crystal, case, method, remark, "Hf 4f7/2 core ionization energy (relative to the vacuum level of the surface with no adsorbate, calibrated using one experimental peak) [eV]"
a-HfO2 functionalized with OH at 6.7 groups/nm², "surface Hf atom (bonded to 7 O, and to Si of the adsorbate; 3.3 Å below the adsorbate-free surface's top heavy atom) beside intact adsorbed SiH2, surface concentration Γ = 0.84 nm⁻²", HSE06 ΔSCF on r²SCAN+rVV10 geometries, "its lab check passed, but had no case like this; one small patch, and a learned potential made the glass; its calibration, in a metal, may not carry over; at best metastable, as a reacted form is lower; a bond of the surface opens; less sure for a transition metal in a compound", 19.91